Computed values

Crystal & Symmetry & Case & Functional & Remark & Result \\
\hline
Al$_{0.67}$Sc$_{0.33}$N (wurtzite), Y content 16.7% of cation sites & - & (0001) film at -3% biaxial strain, one quasi-random Al24Sc16Y8N48 cell, uniform polarization reversal through the layered hexagonal structure & DFT (PBEsol) & not checked against measurements & polarisation switching barrier 270.3 meV per formula unit; energy of the polarization-reversed state with respect to the starting state, for a fixed dopant arrangement -0.5 meV per formula unit \\
Al–hfac bond scission in Al(hfac)* on copper(111), leaving Al* and hfac* & - & hfac: hexafluoroacetylacetonate & harmonic transition-state theory on rev-vdW-DF2 & this method missed its lab check on barriers & log10 of the forward rate constant in s⁻¹ at 200 °C -8.9; log10 of the forward rate constant in s⁻¹ at 300 °C -4.8; log10 of the forward rate constant in s⁻¹ at 400 °C -2.1; lg(k$_{rev}$/s⁻¹) at 300 °C, site-normalised, unit coverages 13.1 \\
platinum dialuminide & Fm-3m & fluorite-type structure, in tension along [210], other stresses relaxed & RPBE & past the first instability in r2SCAN & true tensile stress at 10% strain 9.35 GPa; true tensile stress at 12.5% strain 11.4 GPa; true tensile stress at 15% strain 13.5 GPa; true tensile stress at 17.5% strain 15.6 GPa; true tensile stress at 20% strain 17.7 GPa; true tensile stress at 22.5% strain 19.4 GPa \\
surface AlH(CH$_{3}$)$_{2}$ splitting into AlH(CH$_{3}$) and CH$_{3}$, all adsorbed, on Al/Ir-terminated IrAl(110) precovered with 9.8 F per nm² & - & 1.02 nm² cell & harmonic transition-state theory on RPBE//rev-vdW-DF2 & the layer has a lower arrangement that the search missed; the saddle has no imaginary mode on a rigid slab; the surface itself rearranges; the layer rearranges into a higher form than its reference, and a lower one may exist; the search may have missed a lower arrangement of the layer; may include a further rebuilding of the surface & log10 of the probability of reaction per impinging gas molecule at 300 °C, provided the layer does not block it 0.0 \\
In-Ga-Zn oxide (amorphous, 1:1:2 metal atomic ratio) & - & In atom (bonded to 4 O and 1 H; to 5 O without the defect; 2.21 Å from the defect) at an O vacancy holding two H (charge +2; as one H on metal and a hydroxyl; the missing O was bonded to 1 In, 1 Ga and 2 Zn; nearest metals Zn at 2.0 Å, Zn at 2.0 Å, In at 2.2 Å, Ga at 2.4 Å and Zn at 3.4 Å) & DFT (r2SCAN) & not checked against measurements; a learned potential made the glass; without the cell's charged background, about 0.2 eV higher per unit of positive charge; with the core hole its sign may differ & initial-state chemical shift of the In 1s binding energy from its mean in the defect-free film 0.83 eV; ΔE$_{B}$(In 1s, initial state) with respect to the same site in the defect-free cell 0.54 eV \\
diamond-cubic Ge & Fd-3m & interstitial Li, charge +1 & PBEsol (partly with r2SCAN force constants) + T-matrix & not checked against measurements; the host's gap nearly or wholly closes in this functional & ν$_{res}$, lowest resonant scattering frequency of phonons, sharp or broad, from phase shifts 3.3 THz \\
interstitial H in amorphous In-Ti oxide (In:Ti = 5:1) & - & charge +1, as a hydroxyl whose O is bonded to In at 2.16 Å, In at 2.31 Å, In at 2.60 Å, with the next O 2.03 Å from H & DFT (r2SCAN) & a learned potential made the glass; this method's wavenumbers just missed their lab check & O-H stretching mode frequency (harmonic) 3447 cm^-1; O-H bond length 0.981 Å; Bader net charge on hydrogen 0.59 e \\
amorphous In-Ga oxide (In:Ga = 1:1) & - & O atom (bonded to 2 In and 1 Ga; 3.06 Å from the defect) at an O vacancy holding one H (charge -1; as H on metal; the missing O was bonded to 4 In; nearest metals In at 2.0 Å, In at 2.1 Å, In at 2.3 Å, In at 2.4 Å and In at 3.8 Å) & LAK on r2SCAN geometries & such values missed their lab check; a learned potential made the glass; it may ionize in a larger cell; metals trap two of the electrons, and in HSE06 such forms are almost never as stable as charge +1 & electric quadrupole coupling constant C_Q of the O-17 nucleus 4.53 MHz \\
(110) face of rutile GeO$_{2}$ without adsorbates & - & reaction Ge* + 2 BCl3(g) → [2 B in Ge's place, with 2 Cl adsorbed]* + GeCl4(g) at a top Ge atom (originally bonded to 5 O), 1.43 nm² cell & r2SCAN+rVV10 & not checked against measurements; sensitive to the slab's thickness & energy change of the conversion reaction -2.78 eV \\
an extra N atom in amorphous W2C & - & in one cell, at the highest saddle of the easiest endless path, with nearby atoms W 1.88, W 1.96, W 2.15, W 2.16 Å away, without zero-point energy & DFT (r2SCAN) & not checked against measurements; the chain of hops may not join up in DFT; for H in metallic glasses such barriers are mostly above the measured ones; a learned potential made the glass & per-atom activation energy of the permeation coefficient with N$_{2}$ gas as the reference state 1.40 eV \\
displacement of H$_{2}$O from [Ir(H$_{2}$O)$_{6}$]³⁺ by C$_{2}$H$_{3}$N$_{3}$ to form [Ir(C$_{2}$H$_{3}$N$_{3}$)(H$_{2}$O)$_{5}$]³⁺ in aqueous solution & - & ligand, in any protonation state: 1,2,4-triazole & PBE0-D3(BJ)/SMD//B3LYP-D4 with no outer waters & the same calculation in ωB97M-V/SMD missed its lab check; the method's mean absolute error on like measurements is 10.0 log units & log10 of the complex formation constant at 25 °C 12.8 \\
Si(111) surface with all other sites capped by H & - & band of the Si-Si stretch of SiH2 bonded to two Si (mixed with the Si-Si stretch of SiH3 bonded to Si; one mode per cell) at the reacting site after the step Si2H6(g) → Si2H5* + H* (at two neighbouring top atoms (bare Si and bare Si)), 1.2 nm² cell & DFT (PBEsol) & not checked against measurements; the product may have lower forms & infrared intensity I$_{⊥}$ (per cell, field perpendicular to the surface plane) 0.0 km/mol \\